We ran PBE on NiFe (#123) and found that its volume is 11 Å³ per atom.
We ran r²SCAN on In6S7 (P21/m) (remark: doubtful: it includes the strain energy of another functional's geometry) and found that its E_form is -0.7 eV per atom.
We ran PBEsol on a Cl dopant on a N site in Hf₃AlN (#63) (1/6 substitution) and found that its substitution energy is 3.3 eV.
We ran MACE-MPA-0 (machine-learned potential) on an In dopant on a Sn site (site 2 of 2) in Sn₃GeO₈ (#71) (1/6 substitution) and found that its substitution energy is 1.5 eV.
We ran r2SCAN+D3(BJ)-ATM on a neutral Ti-on-Hf antisite (site 1 of 4) in Hf₄TiS₂Se₈ (#156) (45-atom simulation cell) (remark: doubtful) and found that its density of states within about 0.4 eV of the Fermi energy is 0.095 states/eV per atom.
When NiAl₂ (#139) is calculated with PBEsol, the a-axis lattice constant is 3.145 Å and the unit-cell edge length c is 7.973 Å.
We ran r2SCANh on Ga substituting for C (site 2 of 2) in GeC3O8 (C2) (1 in 6) and found that its theoretical largest eigenvalue gap in the neighborhood of the Fermi level is 5.377 eV, its theoretical HOMO-LUMO energy gap ΔEHL is 0.000 eV, its total spin moment per cell is 1 μ_B and its largest local magnetic moment (spin contribution) is 0.206 μ_B.
We ran PBE0@PBE on a 2D sheet of Bi₃SbS₆ and found that its theoretical largest eigenvalue gap in the neighborhood of the Fermi level is 2.414 eV and its theoretical HOMO-LUMO energy gap ΔEHL is 2.414 eV.
When a (112̄0) slab of Hg₂AsI (#160) (thickness t = 4.5 Å) is calculated with MACE-MPA-0 (machine-learned potential), the specific surface energy is 0.0 J m⁻².
We ran LDA on a neutral native Zr interstitial in Pb₂ZrTiO₆ (#107) (pure-element reservoirs, 30-atom supercell) (remark: doubtful: it includes the strain energy of another functional's geometry) and found that its E_f is -0.9 eV.
When Ga₇As₃PSb₃ (#1) is calculated with PBEsol, the theoretical electronic band gap is 0.0 eV.
When a (112̄0) slab of AlVC₂ (#186) (thickness t = 8.2 Å) is calculated with PBEsol, the specific surface energy is 2.2 J m⁻².